formula, case, method, remark, "removal energy (at the easiest site found, with any ligands taken from the surface) [eV]"
"Si(111), with one F on each top Si atom, after adsorbing 5.2 F per nm²", "removal of one surface atom as SiF4(g), 1.15 nm² cell", r2SCAN+rVV10, "not checked against measurements; a rebuilt layer, which a real surface needn't reach; an upper bound", 2.00